formula, system, functional, remark, result
an O vacancy near the interface of amorphous Al2O3 on amorphous InGaZn4O7, "0.4 Å into the amorphous Al2O3 from interface 2, at a site bonded to 2 Al + 1 In", HSE, one site in one model; a nearby site is lower; a lower state of another sort isn't counted; includes a wider rearrangement of the stack; not converged with the cell's size; an unsure charge correction; a lower structure may be missing; this method missed its lab check, "effective correlation energy U (negative for negative-U behavior), charge state +1 -1.70 eV"
SiN dissociation step on Ni/Si-terminated NiSi(111) (SiN(a) → N(a) + Si(a)), -, r2SCAN+rVV10//rev-vdW-DF2, the same calculation in rev-vdW-DF2 missed its lab check, activation barrier relative to the adsorbed reactant 0.90 eV